Computed values

We ran PET-OMAD-S (machine-learned potential) on tetragonal intermetallic PtPdZnGa in P4mm and found that its incompressibility is 165 GPa.
We ran rVV10 on triclinic hafnium titanium telluride HfTiTe$_4$ in P$\bar{1}$ and found that its incompressibility is 31 GPa.
When tetragonal Ir$_2$Ni$_2$GeSi in P4mm is calculated with HSE06, the incompressibility is 250 GPa.
When SrCuSb in P4/nmm is calculated with PBEsol (remark: doubtful: differences from other cells or methods may come from unequal k-meshes, smearings or other settings), the incompressibility is 51 GPa.
When trigonal Pb$_5$HgSe$_3$Te$_3$ in P3m1 is calculated with GFN1-xTB (tight binding), the incompressibility is 90 GPa.
When orthorhombic iridium germanide IrGe in Pnma is calculated with PET-OMAD-S (machine-learned potential), the incompressibility is 183 GPa.
We ran r2SCAN on tetragonal Cu$_3$PSe$_4$ (copper selenophosphate) in I$\bar{4}$2m and found that its incompressibility is 72 GPa.
We ran PET-OMat-S (machine-learned potential) on triclinic Ga$_2$In$_2$Te$_5$Se in P1 and found that its incompressibility is 19 GPa.
We ran PBEsol on orthorhombic potassium mercury fluoride KHg$_2$F$_5$ in Immm and found that its incompressibility is 51 GPa.
We ran PET-OMat-S (machine-learned potential) on SrPdSn3 in I4mm and found that its incompressibility is 55 GPa.
We ran PET-OMat-S (machine-learned potential) on TiMo3 in Fm-3m and found that its incompressibility is 214 GPa.
We ran PET-OMat-S (machine-learned potential) on monoclinic intermetallic Co$_4$Pt$_5$Ni in P2/m and found that its incompressibility is 164 GPa.
We ran Stillinger-Weber (force field) on CdZn6Te7 in R3m and found that its incompressibility is 50 GPa.
When Mn5Co in Cmmm is calculated with PET-OMat-S (machine-learned potential), the incompressibility is 132 GPa.
We ran r2SCAN on tetragonal In$_4$PSb$_3$ in I$\bar{4}$2m and found that its incompressibility is 49 GPa.
We ran MACE-MPA-0+D3(BJ) (machine-learned potential) on tetragonal silver cadmium aluminum telluride AgCd$_2$AlTe$_4$ in I$\bar{4}$2m and found that its incompressibility is 42 GPa.
We ran PET-MAD-S 1.6 (machine-learned potential) on monoclinic In$_6$AlAsP$_2$Sb$_4$ in Cm and found that its incompressibility is 51 GPa.
We ran MACE-MPA-0 (machine-learned potential) on Re3ZrS4Te4 in R3m and found that its incompressibility is 56 GPa.
We ran BEEF-vdW on Li2Cd2PSb in R3m and found that its incompressibility is 42 GPa.
When tetragonal Sn$_2$SiGeO$_8$ in I$\bar{4}$m2 is calculated with SevenNet-l3i5+D3(BJ) (machine-learned potential), the incompressibility is 191 GPa.
We ran PET-OMat-S (machine-learned potential) on monoclinic KVS$_2$O$_8$ in C2/m and found that its incompressibility is 33 GPa.
We ran r²SCAN+rVV10 on trigonal niobium tungsten molybdenum sulfide NbWMoS$_6$ in P3m1 and found that its incompressibility is 58 GPa.
When Zr4Cu3 in I4/mmm is calculated with EAM (force field), the incompressibility is 110 GPa.
We ran PBEsol on tetragonal lutetium nickel silicide LuNiSi in I4$_1$md (at the lattice parameters of CeNiSi) and found that its incompressibility is 86 GPa.